With mBJ, we obtain for SnMg2GeO6 in Cm, No. 8 an electron band mass of 0.43 m₀.